optB88-vdW//r²SCAN+rVV10 predicts that the reaction [C2H3O2]* + Ti(NMe2)4 → NMe2* + [C2H3O2]Ti(NMe2)3 (Ti(NMe2)4 = tetrakis(dimethylamido)titanium) at a full inhibitor layer of acetic acid (bound by AcOH + OH* → C2H3O2* + H2O; 3.4 per nm²), less one molecule per cell, on a-SiO2 with a surface OH coverage of 4.1 per nm² (A = 1.45 nm² per cell) (remark: not checked against measurements; an unconfirmed saddle; one patch of a glass that a learned potential made; the slab has a lower form) has an ETS relative to the separated reactants of -0.33 eV and an activation barrier from the adsorbed state of 0.76 eV.
HSE06-D3(BJ)//r²SCAN+rVV10 predicts that the reaction Mo(MeCp)(CO)2(NO) → Mo(MeCp)(CO)(NO)* + CO (Mo(MeCp)(CO)2(NO) = dicarbonyl(methylcyclopentadienyl)(nitrosyl)molybdenum) at a full inhibitor layer of aniline (bound by aniline + OH* → C6H6N* + H2O; 4.5 per nm²), less one molecule per cell, on a-Al2O3 with a surface OH coverage of 7.2 per nm² (A = 1.11 nm² per cell) (remark: not checked against measurements; a higher saddle may lie on the way; from a constrained structure, not a true saddle; one patch of a glass that a learned potential made; the constraint may raise the top; the slab has a lower form; the true top may be higher) has an ETS relative to the separated reactants of 2.98 eV, an activation barrier from the adsorbed state of 3.66 eV and a shift of the transition-state energy by the inhibitor, inhibited less uninhibited surface, each at its best site of 2.85 eV.
r²SCAN+rVV10 predicts that the reaction Hf(NMe2)4 → C8H23HfN4* + H* (by C-H scission; Hf(NMe2)4 = tetrakis(dimethylamido)hafnium) at a full inhibitor layer of hexanethiol (bound by HexSH → C6H13S* + ½ H2; 5.7 per nm²) on bare Ru(0001) (1.57 nm² cell) (remark: not checked against measurements; from a constrained structure, not a true saddle) has an ETS relative to the separated reactants of 6.45 eV, an activation barrier from the adsorbed state of 6.94 eV and a shift of the transition-state energy by the inhibitor, inhibited less uninhibited surface, each at its best site of 10.03 eV.
rev-vdW-DF2//r²SCAN+rVV10 gives the reaction AlEt3 → AlEt2* + Et* (AlEt3 = triethylaluminium) on W(110) (clean surface) (A = 1.13 nm² per cell) (remark: r2SCAN+rVV10 missed its lab check on barriers; a lower path may exist; the saddle may be that of another motion) an ETS relative to the separated reactants of -2.26 eV and a largest barrier from any local minimum along the path of 0.12 eV.